r2SCAN+rVV10 run on monoclinic As₂Se₃ [P2₁/c, no. 14], Rh replacing As, 4e Wyckoff site, 3 Se neighbours, mean distance 2.42 Å (remark: the spin is unsure) finished: unpaired electrons (charge +1) = 1, unpaired electrons (charge 0) = 0.0, unpaired electrons (charge -1) = 1, unpaired electrons (charge -3) = 1, unpaired electrons (charge -4) = 0.0, local moment on the Rh atom (charge -1, in its PAW sphere) = 0.51 μB
r2SCAN meta-GGA run on polar orthorhombic ZrO₂, Nb replacing Zr (remark: the spin is unsure) finished: unpaired electrons (charge -4) = 1, unpaired electrons (charge -5) = 0.0
r2SCAN meta-GGA run on ZrPbO₃ [Pbam, no. 55], Ag replacing Zr (remark: the spin is unsure) finished: unpaired electrons (charge +1) = 0.0, unpaired electrons (charge 0) = 1, unpaired electrons (charge -2) = 1, unpaired electrons (charge -3) = 0.0, local moment on the Ag atom (charge 0, in its PAW sphere) = 0.32 μB, local moment on the Ag atom (charge -2, in its PAW sphere) = 0.46 μB
r2SCAN meta-GGA run on cubic Y₂O₃, Co interstitial (remark: a lower state may be missing) finished: unpaired electrons (charge +4) = 1, unpaired electrons (charge +3) = 0.0, unpaired electrons (charge +2) = 3, unpaired electrons (charge +1) = 2, unpaired electrons (charge -1) = 0.0, unpaired electrons (charge -2) = 1
r2SCAN meta-GGA run on YAG (Y3Al5O12) [Ia-3d], Ca on Al's site, on the 16a site with 6 O neighbours at a mean 1.92 Å finished: unpaired electrons (charge +1) = 0.0, unpaired electrons (charge 0) = 1, unpaired electrons (charge -1) = 0.0
r2SCAN meta-GGA run on ZnSe, Pt interstitial (remark: the spin is unsure; a lower state may be missing) finished: unpaired electrons (charge +2) = 0.0, unpaired electrons (charge +1) = 1, unpaired electrons (charge 0) = 0.0, local moment on the Pt atom (charge +1, in its PAW sphere) = 0.35 μB
r2SCAN+rVV10 run on BiSbTe₃ [P2/m, no. 10], C interstitial, atomically ordered alloy (remark: a lower state may be missing; the spin is unsure) finished: unpaired electrons (charge +3) = 1, unpaired electrons (charge +2) = 0.0, unpaired electrons (charge -2) = 0.0
r2SCAN meta-GGA run on Si₂CN₄ [Aea2, no. 41], Mn replacing Si finished: unpaired electrons (charge +1) = 2, unpaired electrons (charge 0) = 3, unpaired electrons (charge -1) = 4, unpaired electrons (charge -2) = 5, local moment on the Mn atom (charge +1, in its PAW sphere) = 1.82 μB, local moment on the Mn atom (charge 0, in its PAW sphere) = 2.74 μB
r2SCAN meta-GGA run on InAlP2 [P-4m2], Pt on In's site (remark: the spin is unsure) finished: unpaired electrons (charge +2) = 1, unpaired electrons (charge +1) = 0.0, unpaired electrons (charge 0) = 1, unpaired electrons (charge -2) = 1, local moment on the Pt atom (charge +2, in its PAW sphere) = 0.26 μB, local moment on the Pt atom (charge 0, in its PAW sphere) = 0.28 μB
r2SCAN+rVV10 run on ordered Mg₀.₅Zn₀.₅Se [P4̄m2, no. 115], Pb replacing Mg, atomically ordered alloy finished: unpaired electrons (charge +2) = 0.0, unpaired electrons (charge +1) = 1, unpaired electrons (charge 0) = 0.0, local moment on the Pb atom (charge +1, in its PAW sphere) = 0.11 μB
r2SCAN+rVV10 run on rhombohedral Bi2Te3 [R-3m], interstitial Ta (remark: the spin is unsure; a lower state may be missing) finished: unpaired electrons (charge +5) = 0.0, unpaired electrons (charge +4) = 1, unpaired electrons (charge +3) = 2, unpaired electrons (charge +1) = 2, local moment on the Ta atom (charge +4, in its PAW sphere) = 0.59 μB, local moment on the Ta atom (charge +3, in its PAW sphere) = 1.07 μB
r2SCAN+rVV10 run on ordered AlSb₀.₅As₀.₅ [P4̄m2, no. 115], Pd replacing Al, atomically ordered alloy (remark: the spin is unsure) finished: unpaired electrons (charge +1) = 0.0, unpaired electrons (charge 0) = 1, local moment on the Pd atom (charge 0, in its PAW sphere) = 0.31 μB